| formula | symmetry | functional | result |
|---|---|---|---|
| Y2Mg3Ga2 | C2/m | DFT-r2SCAN | mean Bader charge (Y) 1.48 e; mean Bader charge (Mg) 0.66 e; mean Bader charge (Ga) -2.47 e |
| TaCuGaAl | Pmmm | DFT-r2SCAN | nearest neighbours (Cu–Al) 2.71 Å; nearest neighbours (Ta–Ga) 2.71 Å |